Formula, System, Functional, Remark, Impurity segregation energy with respect to a substitutional lattice site in bulk TiSi2 (negative if bound) [eV]
Co_Si substitutional defect at the (011) twin boundary in C54-type TiSi2, "in place of one silicon atom 1.1 Å off the boundary plane, one impurity atom per 1.13 nm², indexed with a < b < c", DFT-r2SCAN, not checked against measurements, -0.53